(2×1)-reconstructed Si(001) with all other surface sites left bare, band of the Ge-H stretch of GeH bonded to three Si (one mode per cell) at the reacting site before the step H* + H* → H2(g) (at the two atoms of one dimer (Si-H and Ge-H)), in-plane cell area of 2.4 nm²
functional: r2SCAN+rVV10
mean length of the stretching bonds: 1.538 Å
Cartesian force constant between the bond's two atoms (along the bond): 15.1 eV/Å²